| Crystal | Case | Theory | Remark | Net spin on all the As atoms [electrons] | Net spin on all the Be atoms [electrons] | Net spin on all the Ga atoms [electrons] |
|---|---|---|---|---|---|---|
| zinc blende GaAs | vacancy–Be defect pair (V_As–Be_Ga), charge +1, spin 1/2, about Cs symmetry | HSE06 | this charge is never the stable one | 0.25 | 0.03 | 0.72 |